YRh2 (Fd-3m) | DFT-PBE | magnetization M: 0.00 μB per atom
OsTeS (P2₁3, cubic) | DFT-PBE | magnetization M: 0.00 μB per atom
Mn₆Fe₃Ga (I4₁md, tetragonal) | DFT-r2SCAN (remark: the magnetic order is undecided) | magnetization M: 0.66 μB per atom
BaPb2V2O8 (R-3m) | DFT-r2SCAN | magnetization M: 0.00 μB per atom
CaAu₃Al₂ (P6/mmm, hexagonal) | DFT-r2SCAN | magnetization M: 0.00 μB per atom
Rb5Ni2Au3O10 (P1) | r2SCAN+U (remark: the magnetic order is undecided) | magnetization M: 0.10 μB per atom
NaNi₂CoO₆ (C2/m, monoclinic) | r2SCAN+rVV10 | magnetization M: 0.00 μB per atom
CuMn2F6 (Pbcn) | r2SCAN+U (remark: the magnetic order is undecided) | magnetization M: 0.00 μB per atom
Nb₁₀C₇ (C2/m, monoclinic) | DFT-r2SCAN | magnetization M: 0.00 μB per atom
RaLaCo₂O₅ (C2/m, monoclinic) | r2SCAN+U (remark: the magnetic order is undecided) | magnetization M: 0.11 μB per atom
Ti₄Co₃Cu (Im3̄m, cubic) | DFT-r2SCAN | magnetization M: 0.21 μB per atom
CaGa₃N₃ (P3m1, trigonal) | DFT-r2SCAN | magnetization M: 0.00 μB per atom
ZrSeS (P3m1, trigonal) | r2SCAN+rVV10 | magnetization M: 0.00 μB per atom
CsRbPd₂Cl₆ (Fm3̄m, cubic) | r2SCAN+rVV10 | magnetization M: 0.00 μB per atom
PbHgF₈ (P4/mbm, tetragonal) | DFT-r2SCAN | magnetization M: 0.00 μB per atom
TiMnCo (Imma) | DFT-r2SCAN | magnetization M: 1.01 μB per atom
VCl₂F (Fddd, orthorhombic) | DFT-r2SCAN | magnetization M: 0.00 μB per atom
K₂Au₃Tl (Pmma, orthorhombic) | DFT-PBE | magnetization M: 0.00 μB per atom
ScRh₂Pb (Fm3̄m, cubic) | DFT-PBEsol | magnetization M: 0.00 μB per atom
scheelite-type LiBiMo₂O₈ (I4̄, tetragonal) | r2SCAN+rVV10 | magnetization M: 0.00 μB per atom
Sr₃Mn₄Rh₂As₆ (I4/mmm, tetragonal) | DFT-r2SCAN | magnetization M: 0.00 μB per atom
CsNaCdTe₂ (I4̄m2, tetragonal) | HSEsol | magnetization M: 0.00 μB per atom
ScIr₃H (Pm3̄m, cubic) | DFT-r2SCAN | magnetization M: 0.00 μB per atom
V₇Mn (Im3̄m, cubic) | DFT-PBEsol | magnetization M: 0.00 μB per atom